* SiCl4/Mo(321) adsorption system: r2SCAN+rVV10//rev-vdW-DF2 (remark: the same calculation in rev-vdW-DF2 missed its lab check; some starts fell apart, so it may be short-lived) energy of adsorption (negative = exothermic) -0.89 eV, formation energy referenced to gas-phase HCl, SiH4 and H2 -4.22 eV
* a-InGaZnO (In:Ga:Zn = 4:2:3), In atom (bonded to 5 O and 1 H; to 6 O without the defect; 2.27 Å from the defect) at an O vacancy holding one H (charge -1; as H on metal; the missing O was bonded to 3 In and 1 Zn; nearest metals In at 2.2 Å, In at 2.2 Å, Zn at 2.3 Å, In at 2.3 Å and Ga at 3.2 Å): r2SCAN (remark: such values missed their lab check, which had only other elements; a learned potential made the glass; it may ionize in a larger cell; metals trap two of the electrons, and in HSE06 such forms are almost never as stable as charge +1; the sign means little, as η is near 1) QCC C_Q for In-115 -145 MHz, quadrupolar asymmetry 0.90
* Nb3Si2 (space group No. 127): rev-vdW-DF2 (remark: not checked against measurements) free energy of formation at 200 °C from harmonic phonons -0.602 eV/atom, free energy of formation at 300 °C from harmonic phonons -0.598 eV/atom, free energy of formation at 400 °C from harmonic phonons -0.593 eV/atom
* gas-phase dissociation GaMe(hfac) → Ga(hfac) + CH3, hfac: hexafluoroacetylacetonato: ωB97M-V//ωB97X-D3(BJ) (remark: not checked against measurements) bond cleavage energy at 0 K 1.34 eV
* a-InGaZnO (In:Ga:Zn = 5:1:6), O atom (bonded to 1 In and 3 Zn at 1.90 to 2.17 Å), quenched structure 4, no defects: LAK on r2SCAN geometries (remark: such values missed their lab check; a learned potential made the glass) nuclear quadrupole coupling constant C_Q of ¹⁷O 1.70 MHz
* Al(CH3CH(CH2)CH3)2(EtCp) adsorbed on Al/Ir-terminated IrAl(110): rev-vdW-DF2 nearest surface Ir distance from adsorbate Al 2.44 Å, shortest Al(adsorbate)–Al(surface) bond length 2.60 Å, nearest surface Ir distance from adsorbate C 2.21 Å, nearest surface Al distance from adsorbate C 2.34 Å, max. Al-C bond length (adsorbate) 2.51 Å, longest C-C bond length in the adsorbate 1.56 Å
* the reaction Ti(CH3CH(CH3)O)(CH3C(CH3)O)* → Ti(CH3CH(CH3)O)* + CH3C(CH3)O* on N/Ti-terminated TiN(100): RPBE//rev-vdW-DF2 activation energy from the adsorbed reactant 1.81 eV
* polar Pca2₁ phase of ZrO2 with 6.25 cat.% Sc and compensating vacancies on 1.56% of O sites, (111)-oriented film at +1% epitaxial strain, biaxial, one Zr30Sc2O63 special quasirandom structure, uniform switching through the Pbcm phase, oxygen ions passing through the cation planes: PBEsol (remark: not checked against measurements) ΔE_sw (switching barrier) 141.9 meV per formula unit, E_reversed − E_initial (dopants fixed in place) -1.1 meV per formula unit, P_s = ΔP/2 along the c axis 67.6 μC/cm²
* free-standing ZrO2 slab (parent phase: polar orthorhombic Pca21, orientation: (100), cation layers: 6), bare 1×2 slab, polar axis along c: r2SCAN+rVV10 (remark: not checked against measurements) surface excess stress parallel to the cell edge of length 5.06 Å (positive values indicate tension) 0.78 N/m, surface stress in the in-plane direction orthogonal to the 5.06 Å edge of the surface cell (positive values tensile) 0.80 N/m, magnitude of the surface stress f_xy (x along the 5.06 Å cell edge) 5.51 N/m
* gas-phase dissociative electron attachment e⁻ + NiMe → Ni + CH3⁻: r2SCAN-D4//ωB97X-D3(BJ) (remark: not checked against measurements; the double hybrid and the other functionals disagree; an electronic state is unsure) E_th (thermochemical, 0 K) 2.54 eV
* amorphous InGaZnO4 of low density (5.24 g/cm³), Zn atom (bonded to 4 O at 1.90 to 2.08 Å), defect-free, quenched sample 7: r2SCAN with semicore states (remark: such values missed their lab check; a learned potential made the glass; the sign means little, as η is near 1) ⁶⁷Zn NQCC (C_Q) -20.2 MHz
* bare Cu(111), surface Cu atom (bonded to 9 Cu, and to Cl of the adsorbate; level with the adsorbate-free surface's top heavy atom; one of 3 alike) beside reacted SiHCl3 (split into Cl2HSi (on Cu) and Cl (on Cu)), coverage 1.14 per nm²: RPBE ΔSCF on r2SCAN+rVV10 geometries (remark: its lab check passed, but had no case like this; other products may be lower) Cu 2p3/2 binding energy (referenced to the Fermi level, calibrated to one measured line) 932.57 eV, copper 2p3/2 core-electron binding energy shift (ΔCEBE) from the same level in the substrate -0.24 eV
* the gas-phase dissociation OsH3⁺ → OsH2⁺ + H: ωB97M-V//ωB97X-D3(BJ) (remark: not checked against measurements) dissociation energy (T = 0 K) 2.86 eV
* non-crystalline Ga-Zn oxide of metal composition Ga:Zn = 5:1, O atom (neighbours Ga at 1.87 Å (which has 4 O), Ga at 1.90 Å (3 O), Zn at 2.05 Å (4 O), Zn at 2.23 Å (5 O); 3.41 Å from the defect) at an O vacancy (charge +1; the missing O was bonded to 3 Ga; nearest metals Ga at 2.0 Å, Ga at 2.4 Å, Ga at 2.5 Å, Ga at 3.1 Å and Zn at 3.5 Å): LAK on r2SCAN geometries (remark: a learned potential made the glass; this form is never the stable one in HSE06) N_s↑ − N_s↓ in the atom's PAW sphere 0.009 electrons, p-electron spin moment of the atom within its PAW sphere 0.054 electrons
* splitting of Si(OH)F2-H at the Si-H bond by F⁻ under aqueous conditions, extra explicit waters: 3, etchant: 1 M, mechanism: associative: ωB97M-V/SMD//B3LYP-D4 (remark: this method missed its lab check; no saddle was found, so a constrained structure stands in for it) Gibbs free energy change at 25 °C from the separated reactants to transition state 1 (Si-F bond-forming step) 22.3 kJ/mol
* surface-fluorinated monoclinic HfO2(-111) (F coverage: 18.3 atoms/nm²), reaction Hf(Me2amd)2* + F* + H(Me2amd)(g) → Hf(Me2amd)3* + HF(g) (Me2amd = N,N'-dimethylacetamidinate) at a top Hf atom (originally bonded to already come out onto the surface, 6.3 Å from its site, and has 6 F), rebuilt surface geometry, in-plane cell area 1.31 nm²: rev-vdW-DF2//r2SCAN+rVV10 (remark: not checked against measurements; includes a rearrangement of the surface; the surface has many rebuilt forms, and lower ones may exist; the surface is metastable, as it has a lower form) ligand uptake energy (negative = exothermic) 0.60 eV